Within PBEsol+DMFT, Mo₂GaC MAX phase (under uniaxial strain of -0.75% in the [112̄0] direction) is found to have a largest persistent d-electron local moment in the paramagnet of 0.130 μ_B, a maximum short-time (τ = 0) d-shell moment of 1.746 μ_B and a quasiparticle mass enhancement factor m*/mb of 1.102. Within DFT-PBEsol, MgHfO₃ [P4mm, #99] is found to have an electron effective mass m* of 0.39 m_e. Within DFT (LDA), Ni₂Se [Cmcm, #63] (under uniaxial strain of +2% in the [001] direction) is found to have a near-Fermi-level density of states (DOS, window half-width ≈ 0.2 eV) of 1.131 states/eV per atom. Within DFT (LDA), Sb4S2TeSeCl4 [Cm] is found to have a harmonic mean of the directional hole effective masses of 1.346 m_e. Within SevenNet-0 (machine-learned potential), PuGe₃ [P4/mmm, #123] is found to have an atomic volume of 17.9 A^3/atom. akimotoite (MgSiO₃) was studied in hybrid DFT (HSE06), where its theoretical minimum vertical band gap equals 8.309 eV and its median of the optical transition energies equals 15.62 eV. As measured, MgSiO3 (enstatite, Pbca) has a band gap of 8.8 eV (300 K, normal-incidence specular reflectance). Within DFT (r2SCAN), BaLa₅Te₈ [I4̄, #82] is found to have a theoretical band-gap energy of 0.00 eV. TeAsI [P2₁/m, #11] ((100) biaxial strain, ε∥ = +2.4%, ε⊥ = 0) was studied in evGW@r2SCAN, where its theoretical band-gap energy equals 1.50 eV.